First-principles data

HSE06 predicts that Ti₂Ru₂CoCuAl₂ in P-4m2 (ordered P-4m2 structure with 33% unlike-atom pairs) has a density of states within about 0.4 eV of the Fermi level of 0.268 states/eV per atom.

PBEsol predicts that Ag₂AuGaF₆ in C2/m (remark: without LO-TO splitting) has a highest zone-center phonon frequency of 560 cm⁻¹.

r2SCAN predicts that Nb2MnPd9 in P4/mmm has a net magnetic moment of 0.43 μB per atom.

PBEsol predicts that NiAu₂AgIn₂ in R3m has a formation energy of 0.05 eV per atom.

LDA gives Rh₂CoPb in I4/mmm a volume of 14.5 Å³ per atom.

LDA gives Ti₃MoRu₃Co in P4mm (remark: doubtful) a formation energy of -0.46 eV per atom.

PET-OMat-S (machine-learned potential) predicts that Fe₅Pt₄Ni in P4/mmm (+1.5% [001] uniaxial strain, lateral dimensions fixed) has an energy relative to the unstrained cell of 2.561 meV/atom and a uniaxial stress, positive in tension of 3.377 GPa.

PBEsol predicts that SnSi3O8 in Immm (-0.75% uniaxial strain along [100]) has a hole mass (harmonic mean over directions) of 1.329 m_e, an energy relative to the unstrained cell of 0.843 meV/atom and a uniaxial stress, positive in tension of -3.836 GPa.